Calculations on trigonal HfSn2S3Se3 [#156] with r²SCAN+D3(BJ)-ATM yield an E_form of -0.91 eV atom⁻¹. With PBE, we obtain for orthorhombic PtNi6CuAl8 [#47] (remark: doubtful: it includes the strain energy of another functional's geometry) an E_form of -0.61 eV atom⁻¹. Calculations on SnGeSeTe [Pmn21] with LDA (remark: doubtful: it includes the strain energy of another functional's geometry) yield an E_form of -0.21 eV atom⁻¹. Calculations on monoclinic Lu4S5O [#8] with r2SCAN (remark: doubtful: it includes the strain energy of another functional's geometry) yield an E_form of -2.49 eV atom⁻¹. With PBE, we obtain for a sheet of ScSb3Se2Te4 an E_form of -0.48 eV atom⁻¹. With PBE, we obtain for hexagonal MoReS4 [#187] (remark: doubtful: it includes the strain energy of another functional's geometry) an E_form of -0.57 eV atom⁻¹. With PBE, we obtain for orthorhombic PbSi3C3Sn [#25] an E_form of 0.34 eV atom⁻¹. Calculations on tetragonal Ba3SnNb2O9 [#123] with r²SCAN+rVV10 (remark: doubtful: it includes the strain energy of another functional's geometry) yield an E_form of -2.96 eV atom⁻¹. Calculations on tetragonal NdCr4P2 [#136] with PBE yield an E_form of -0.49 eV atom⁻¹. Calculations on monoclinic TiHfSe2Te2 [#6] with optB88-vdW yield an E_form of -1.11 eV atom⁻¹. With LAK, we obtain for orthorhombic KBiTi2O6 [#38] (remark: doubtful: it includes the strain energy of another functional's geometry) an E_form of -2.74 eV atom⁻¹. Calculations on tetragonal CsAgO [#139] (I4/mmm before relaxation) with PW91 (remark: doubtful: it includes the strain energy of another functional's geometry) yield an E_form of -0.85 eV atom⁻¹.